1. hydroxylated α-cristobalite SiO<sub>2</sub>(101) (single silanols, 4.9 OH/nm²), O atom (in C4H10AlO4; bonded to H and O; accepting an H bond from O, donating an H bond to O) of the adsorbed product of the step O-AlMe(OiPr)* + O3 → O-Al(OiPr)(CH2-OOOH)* (earlier: AlMe2(OiPr) monomer binds at O-H and loses Me as CH4), coverage 0.61 per nm²: r2SCAN ΔSCF on r2SCAN+rVV10 geometries (remark: its lab check passed, but had no case like this; the product may have lower forms) initial-state contribution to the O 1s core-level shift relative to the substrate peak 2.13 eV